First-principles data

Crystal  Space group  System  Theory  Remark  Result
wurtzite cadmium selenide  P63mc  substitutional Ge impurity at the Cd site (GeCd)  r²SCAN+rVV10  this charge state isn't settled  Q_Bader(Ge), q = +2 1.08 e; Q_Bader(Ge), q = 0 0.76 e
Hf0.5Zr0.5O2 in the tetragonal P42/nmc phase with 6.25% titanium substitution on the cation sublattice  -  clamped to the polar phase's (111) plane at -1% biaxial strain, in its own lowest orientation, one quasi-random Hf15Zr15Ti2O64 cell  PBEsol  the same calculation in r2SCAN+rVV10 missed its lab check; the tetragonal cell is distorted, and is tetragonal only on average  mean static dielectric constant at fixed strain 34.1; out-of-plane static dielectric constant (constant strain, fourfold axis ~55° from the surface normal) 30.5; lowest eigenvalue of the clamped static dielectric tensor 20.0; intermediate principal static κ at fixed strain 33.6; highest principal static relative permittivity at constant strain 48.7
Ag in place of one Cu atom 1.0 Å below the Al-terminated θ-CuAl2(001) surface  -  -  rev-vdW-DF2  -  vertical offset of Ag above the highest atoms of the clean substrate -0.61 Å; displacement Δr of Ag from its nominal lattice site 0.36 Å; Ag–Al NN distance 2.59 Å; Ag–Cu NN distance 2.75 Å; Ag Bader charge -1.81 e; maximal displacement magnitude among host atoms 0.25 Å
O_i in a melt-quenched a-InGaZnO4 model, dT/dt = -270 K/ps during the quench  -  at a site where it rests at charge 0 as a peroxide ion, with O bonded to Zn at 1.91 Å, Ga at 2.05 Å, and O bonded to Ga at 1.98 Å, Zn at 1.99 Å, Fermi level at the conduction band minimum, against ½O2  DD-PBE0  a learned potential made the glass; not checked against measurements, and a related check on crystals missed; a single hole may be bound too weakly; one site in one model  E_f (q = -1) -0.63 eV
AlH(N(CH3)3)* → AlH* + N(CH3)3* on Al/Ni-terminated NiAl(110)  -  -  harmonic transition-state theory on r²SCAN+rVV10//rev-vdW-DF2  the same calculation in rev-vdW-DF2 missed its lab check on barriers  log10 of the forward rate constant in s⁻¹ at 200 °C 5.7; log10 of the forward rate constant in s⁻¹ at 300 °C 7.1; log10 of the forward rate constant in s⁻¹ at 400 °C 8.0; lg(k_rev/s⁻¹) at 300 °C, site-normalised, unit coverages 7.9
amorphous oxide with a metal composition of In:Ga:Zn = 10:1:1  -  O atom (bonded to 3 In and 1 Ga; 3.79 Å from the defect) at interstitial H (charge +1; as a hydroxyl; nearest metals Zn at 2.2 Å, In at 2.6 Å, In at 2.7 Å, In at 2.8 Å and In at 2.9 Å)  r2SCAN  such values missed their lab check; a learned potential made the glass; the sign means little, as η is near 1  NQCC C_Q for ¹⁷O 0.61 MHz; EFG asymmetry parameter η 0.92
hexagonal indium nitride  P63mc  C solute atom at an In lattice site near the I1 SF on (0001), charge +1  r2SCAN  not checked against measurements  dopant segregation energy at the site closest to the fault plane, taken from the side of the polar fault with the lower dopant energy, negative values meaning segregation is favored 0.183 eV; dopant segregation energy at the most favorable site near the fault, taken from the side of the polar fault with the lower dopant energy, negative values meaning segregation is favored -0.003 eV
the gas-phase reaction ZnEt2(NH3) → ZnEt2 + NH3  -  -  PBE0-D3(BJ)  -  initial-state Zn-N bond length for the ligand that is lost 2.338 Å; total Mayer-Wiberg bond order to the leaving ligand 0.10; relaxed force constant of the bond that breaks 27 N/m; q_Bader(leaving ligand) in the reactant 0.07 e; vertical electronic dissociation energy (unrelaxed fragments) 51 kJ mol⁻¹
1,3-dimethylimidazol-2-ylidene adsorbed on α-cristobalite SiO2(101) with 4.9 single silanols per nm²  -  coverage 0.61 per nm², reacted: C5H9N2 (with H from the surface, unbound)  ωB97M-V//r²SCAN+rVV10  the same calculation in r2SCAN+rVV10 missed its lab check  reactive adsorption energy from the gas (negative if exothermic) -1.68 eV
NH3 adsorbed on the (10-12) facet of NbSi2 with Si as the terminating layer  -  -  detailed balance with unit sticking on optB88-vdW//rev-vdW-DF2  the same calculation in rev-vdW-DF2 missed its lab check on binding energies  log10 of the rate constant for desorption in s⁻¹ at 200 °C 7.5; log10 of the rate constant for desorption in s⁻¹ at 300 °C 8.9; log10 of the rate constant for desorption in s⁻¹ at 400 °C 9.8
gas-phase dissociative electron attachment e⁻ + Ti(NMe2)2(OH)2 → Ti(NMe2)(OH)2 + NMe2⁻  -  -  ωB97M-V//ωB97X-D3(BJ)  not checked against measurements  thermochemical onset at 0 K 2.45 eV
α-alumina  -  substitutional Na impurity at the Al site (NaAl)  DD-RSH-CAM  -  spectral width of the emission at T = 300 K (e⁻ capture, initial q = -1) 0.93 eV